First-principles data

PBEsol gives HfZr2N4 (Cm) (remark: doubtful) a hole effective mass (harmonic mean over directions) of 0.664 m_e.
r²SCAN+SOC gives Ca3Zn3BiAs2H3 (R3) a hole effective mass (harmonic mean over directions) of 0.329 m_e.
r²SCAN+D3(BJ) gives silver yttrium sulfide (AgYS2) (I41/amd) a hole effective mass (harmonic mean over directions) of 0.466 m_e.
PBEsol gives niobium gallium chloride (NbGaCl6) (R-3) (remark: doubtful) a hole effective mass (harmonic mean over directions) of 0.989 m_e.
r²SCAN predicts that Pb4ZnS3Se2 (I4mm) has a hole effective mass (harmonic mean over directions) of 0.670 m_e.
mTASK gives Mg4SiGeO8 (F-43m) a hole effective mass (harmonic mean over directions) of 2.160 m_e.
LAK gives GaAlB2N4 (R3m) a hole effective mass (harmonic mean over directions) of 0.654 m_e.
HSE06 gives La2Ga2O2Se3S (Pmc21) (remark: doubtful) a hole effective mass (harmonic mean over directions) of 0.500 m_e.
optB88-vdW predicts that zirconium tin platinum sulfide (ZrSnPtS6) (P3m1) has a hole effective mass (harmonic mean over directions) of 1.243 m_e.
HSE06 gives magnesium cadmium zinc sulfide (MgCdZn2S4) (Cm) a hole effective mass (harmonic mean over directions) of 0.513 m_e, a GH of 25.77 GPa, a VRH-averaged elastic modulus E of 68.45 GPa, a maximum zone-centre phonon frequency ω_max of the modelled cell of 350.3 1/cm, a ΔH_mix relative to CdZnS2 (Cm) and MgZnS2 (Cm) of 1.040 meV/atom and a Poisson's ratio (Voigt–Reuss–Hill average) of 0.328.
GLLB-SC gives Sb2SnSe5 (P1) (remark: doubtful) a hole effective mass (harmonic mean over directions) of 1.199 m_e.
BEEF-vdW gives Zn4S2SeTe (P3m1) (remark: doubtful: the gap is so narrow that the bands may be inverted) a hole effective mass (harmonic mean over directions) of 0.244 m_e.
r²SCAN+SOC gives In5GaP5As (P3m1) a hole effective mass (harmonic mean over directions) of 0.171 m_e.
PBEsol gives CaGeTe2 (R-3m) a hole effective mass (harmonic mean over directions) of 0.792 m_e, a GH of 29.63 GPa, a VRH-averaged elastic modulus E of 73.39 GPa, a single-crystal elastic constant C11 of 82.36 GPa and a single-crystal elastic constant C12 of 19.88 GPa.
r²SCAN gives AsSeF (P21/m) a hole effective mass (harmonic mean over directions) of 0.582 m_e.
PBEsol gives potassium cadmium zinc phosphide (K2CdZnP2) (P-6m2) (remark: doubtful: the gap is so narrow that the bands may be inverted) a hole effective mass (harmonic mean over directions) of 0.127 m_e.
r²SCAN+rVV10 predicts that TiSe2Br2 (C2/m) has a hole effective mass (harmonic mean over directions) of 2.284 m_e.
LDA gives cesium yttrium cadmium iodide (CsYCdI6) (P312) a hole effective mass (harmonic mean over directions) of 1.357 m_e, a single-crystal elastic constant C11 of 23.66 GPa, a single-crystal elastic constant C12 of 13.00 GPa, a single-crystal elastic constant C13 of 12.13 GPa and a single-crystal elastic constant C33 of 7.83 GPa.
PBEsol predicts that SrMgZn2HF7 (Amm2) has a hole effective mass (harmonic mean over directions) of 1.598 m_e and a maximum zone-centre phonon frequency ω_max of the modelled cell of 1240 1/cm.
HISS gives AlB2AsPSb (Cm) a hole effective mass (harmonic mean over directions) of 0.276 m_e, a GH of 84.66 GPa, a VRH-averaged elastic modulus E of 202.8 GPa, a maximum zone-centre phonon frequency ω_max of the modelled cell of 722.5 1/cm, a ΔH_mix relative to AlB2P2Sb (P3m1) and AlB2As2Sb (P3m1) of 1.210 meV/atom and a Poisson's ratio (Voigt–Reuss–Hill average) of 0.198.
mTASK gives RuTeSe (Pmn21) a hole effective mass (harmonic mean over directions) of 0.538 m_e.
r²SCAN+rVV10 predicts that Ba4PbTeSe4 (I4/m) (remark: doubtful) has a hole effective mass (harmonic mean over directions) of 0.274 m_e.
r²SCAN+rVV10 predicts that magnesium cadmium zinc selenide (MgCdZn3Se5) (R3m) has a hole effective mass (harmonic mean over directions) of 0.422 m_e.
mTASK predicts that InGaBr6 (C2) has a hole effective mass (harmonic mean over directions) of 1.774 m_e.